RPBE predicts that Si substituting for Ru at the Σ3 (112)[1-10] symmetric tilt grain boundary in CsCl-type RuAl (1.15 solute atoms per nm²) (remark: not checked against measurements) has a segregation energy from the same sort of site in bulk RuAl (negative if bound) (most stable site) of -0.72 eV.